DFT results

According to SevenNet-l3i5 (machine-learned potential), LaYGa2O6 (R32) (remark: doubtful: the cell and its end members may not have kept one structure) has an energy of mixing from LaGaO3 and YGaO3 in the R-3c structure of 8.443 meV/atom.